Calculations on the band of the Si-O stretch of OH bonded to Si (mixed with the motion of the slab's own bonds; 3 modes per cell) on a-SiO₂ surface at a coverage of 4.1 OH/nm² (slab model with a cell area of 1.5 nm²) with rev-vdW-DF2 (remark: such values missed their lab check in r2SCAN+rVV10; one small patch, and a learned potential made the glass) yield an intensity-weighted band center in the harmonic approximation of 908 1/cm.
Calculations on the band of the Si-H stretch of SiH bonded to three Si (one mode per cell) at the reacting site after the step SiH4(g) → SiH3* + H* (at the two atoms of one dimer (bare Si and bare Si)) on clean Si(001)-(2×1) surface (slab model with a cell area of 2.4 nm²) with r2SCAN+rVV10 (remark: the product may have lower forms) yield a harmonic frequency of 2158 1/cm, a Morse-corrected vibrational frequency of 2078 1/cm and a harmonic vibrational frequency upon H-to-D isotopic substitution of 1553 1/cm.